Simulation summary

thermal (non-plasma) ALD of Mo2N on the Mo/N-terminated β-Mo2N(001) surface, MoF5 first, then H2, then NH3, doses: 10 Pa for 2 s then 100 Pa for 10 s then 100 Pa for 10 s, with 5 s purges by a mean-field microkinetic model on RPBE//rev-vdW-DF2 (worse than guessing on published processes) (remark: this model missed its lab check; the model lacks some of a nitride's states, so a lack of growth may be false; growth from the precursor alone may be false; saturation is unsure, as dense layers rebuild the surface; no growth of Mo2N; that may be false, as this functional puts deposition too far uphill) → net number of Mo atoms deposited per unit area per cycle at 100 °C 0.00 atoms/nm², net number of N atoms deposited per unit area per cycle at 100 °C 0.00 atoms/nm², net number of Mo atoms deposited per unit area per cycle at 200 °C 0.00 atoms/nm², net number of N atoms deposited per unit area per cycle at 200 °C 0.00 atoms/nm²
monoclinic HfO2 (space group P21/c, monoclinic), S–Mg complex (S(O)–Mg(Hf)), charge +1, spin 1/2, on the O site with 3 Hf at a mean 2.08 Å, about C1 symmetry, nucleus: O with 1 S at 1.61 Å, 2 Hf at 2.15 to 2.31 Å and 1 Mg at 2.47 Å, 1.61 Å from the atom with the most spin by DD-PBE0 on HSE06 geometries (remark: this charge is never the stable one) → a_iso(¹⁷O) -10.4 MHz, anisotropic ¹⁷O hyperfine coupling constant b (A∥ = a + 2b) -20.3 MHz, oxygen-17 quadrupole coupling constant (QCC) -8.85 MHz, spin-up minus spin-down electron count in the atom's Voronoi cell 0.112 electrons
As vacancy near the HfO2/Ga-terminated GaAs(001) interface, site 1.8 Å inside GaAs from interface 1, where the upper (001) face of GaAs, terminated by cations, meets HfO2, with 4 Ga nearest neighbours by DFT-r2SCAN (remark: one site in one model; the same calculation in HSE06 missed its lab check) → trap energy E_T − E_V for the +1/0 transition, with respect to the GaAs valence band 0.61 eV, trap energy E_T − E_V for the 0/-1 transition, with respect to the GaAs valence band 0.68 eV
4H-SiC, defect pair of Si-site vanadium and C-site F, 4H polytype, charge 0, spin 1, on the hexagonal site of Si and the quasi-cubic site of C, about Cs symmetry, nucleus: Si with 4 C at 1.86 to 1.89 Å, 3.05 Å from the atom with the most spin, mean of 2 alike by DFT-HSE06 (remark: the isotropic part lacks core polarization) → Fermi-contact hyperfine coupling a for silicon-29 -4.83 MHz, anisotropic part b of the silicon-29 hyperfine interaction (where A∥ = a + 2b) -0.51 MHz
amorphous indium zinc oxide with an atomic In:Zn ratio of 1:2, O atom (bonded to 1 In and 3 Zn; 4.00 Å from the defect) at an O vacancy with one H 4.2 Å away (charge -1; as H on metal; the missing O was bonded to 2 In and 2 Zn; the metals nearest to the vacant site are In at 1.6 Å, Zn at 2.0 Å, Zn at 2.5 Å, In at 3.1 Å and Zn at 3.3 Å) by DFT-r2SCAN (remark: not checked against measurements; a learned potential made the glass; it may ionize in a larger cell; metals trap two of the electrons, and in HSE06 such forms are almost never as stable as charge +1; without the cell's charged background, about 0.2 eV higher per unit of positive charge; with the core hole its sign may differ) → O 1s BE shift (initial state only) vs. mean O BE of the defect-free film 0.01 eV, change in the atom's initial-state O 1s binding energy on introducing the defect 0.14 eV
(-111)-oriented β-ZrF4 surface, ligand transfer F* + Hhfac → hfac* + HF, which hands hfac to a top Zr atom (originally bonded to 6 F), 1.80 nm² surface cell by RPBE//r²SCAN+rVV10 (remark: r2SCAN+rVV10 missed its lab check on barriers; the barrier may be largely the molecule's release from another site) → activation barrier relative to the adsorbed state 0.88 eV, transition-state energy relative to the separated reactants 1.18 eV, reverse barrier height referenced to the adsorbed products 0.07 eV, effective activation energy E_a,eff (largest uphill climb from any state to a later one, desorption included) 1.18 eV
cubic rocksalt (B1) GaN with 4.17% iron substitution on the cation sublattice, fully relaxed, single Ga46Fe2N48 SQS by r²SCAN+rVV10 → volume per cation 18.69 Å^3, M_tot per cell (spin only, FM start) 10 μB
alpha-Al2O3, Zr–Ga complex (Zr(Al)–Ga(Al)), lowest-energy configuration for each charge state by DFT-r2SCAN (remark: not checked against measurements) → defect relaxation volume in charge state +1 at E_F = E_VBM 13.6 Å^3, charge-state +1 relaxation volume, Fermi level pinned to the conduction band edge 21.5 Å^3, dE_f/dε_∥ ((001) biaxial strain, tension positive, charge state +1, E_F = E_VBM) -312 meV/%, dE_f/dε (uniaxial stress ∥ [100], tensile ε > 0, q = +1, E_F = E_VBM) -110 meV/%
acetic acid adsorbed on bare tetragonal SrTiO3(001), SrO-ended, coverage 0.83 per nm², reacted: split into C2H3O2 (on Sr) and H (on O), 1 O-H bond opened by ωB97M-V//r²SCAN+rVV10 (remark: the real surface's reconstruction is left out; other products may be lower) → adsorption energy with surface reaction, referenced to the gas-phase molecule (exothermic negative) -2.67 eV
w-AlN, Si–Hf complex (Si(Al)–Hf(Al)), charge +1, spin 1/2, about C1 symmetry, nucleus: Al with 4 N at 1.87 to 1.95 Å, 3.26 Å from the atom with the most spin by DD-PBE0 on HSE06 geometries (remark: sensitive to the k-mesh; rough, as it's sensitive to the k-mesh; the isotropic part lacks core polarization) → isotropic hyperfine parameter a for ²⁷Al 13.7 MHz, axial part b of the aluminum-27 hyperfine interaction (A∥ = A_iso + 2b) 1.25 MHz
N diffusion along the Σ5 (210)[001] symmetric tilt grain boundary in fcc Au by DFT-r2SCAN (remark: this method missed its lab check) → E_seg relative to the most stable bulk Au site (negative = bound) -0.59 eV
diamond-cubic Ge (space group Fd-3m), S on Ge's site next to Si on Ge's site, at the measured lattice, charge +1, spin 1/2, about Cs symmetry, nucleus: Ge with 4 Ge at 2.44 to 2.45 Å, 3.92 Å from the atom with the most spin, mean of 2 alike by PBEsol on HSE06 geometries → spin-up minus spin-down electron count in the atom's Voronoi cell 0.022 electrons
gaseous Mo(CO)4(py), name: tetracarbonyl(pyridine)molybdenum by G0W0@ωB97X-D3(BJ)//ωB97X-D3(BJ) (remark: not checked against measurements) → negative of the energy of occupied level 13 relative to vacuum, counted from the highest, degenerate levels grouped 15.1 eV, negative of the energy of occupied level 14 relative to vacuum, counted from the highest, degenerate levels grouped 15.3 eV, negative of the energy of occupied level 15 relative to vacuum, counted from the highest, degenerate levels grouped 15.9 eV, negative of the energy of occupied level 16 relative to vacuum, counted from the highest, degenerate levels grouped 17.2 eV, negative of the energy of occupied level 17 relative to vacuum, counted from the highest, degenerate levels grouped 17.2 eV, negative of the energy of occupied level 18 relative to vacuum, counted from the highest, degenerate levels grouped 17.4 eV
amorphous indium zinc oxide with an atomic In:Zn ratio of 5:1, O atom (bonded to 3 In and 1 Zn; 3.01 Å from the defect) at an O vacancy holding two H (charge 0; as two H on metals; the missing O was bonded to 2 In and 1 Zn; nearest metals Zn at 2.0 Å, In at 2.2 Å, In at 2.5 Å, Zn at 2.7 Å and In at 3.5 Å) by DFT-r2SCAN (remark: such values missed their lab check; a learned potential made the glass; includes a lasting rearrangement of the glass) → oxygen-17 quadrupolar coupling C_Q 3.77 MHz, asymmetry parameter of the nuclear quadrupole interaction 0.35
sinoite (Si2N2O), S at an interstitial site, most stable configuration on the diffusion path by DFT-r2SCAN (remark: a rival form or path lies close; not checked against measurements) → algebraically smallest eigenvalue of P_ij, the elastic dipole tensor, in the 0 charge state (positive if the crystal expands) 3.5 eV, second-largest principal component of the elastic dipole tensor for charge state 0 (positive if the defect expands the lattice) 6.3 eV, elastic dipole tensor, max. principal value (q = 0, > 0 for expansion) 7.8 eV
alpha-quartz GeO2 (space group P3121), P on Ge's site next to Y on Ge's site, charge 0, C1 symmetry, local vibrational mode: the 2nd highest of 9, mainly a stretch of O-P by RPBE at r²SCAN's lattice (remark: its lab check passed, but had no case like this) → harm. freq. 1023 cm⁻¹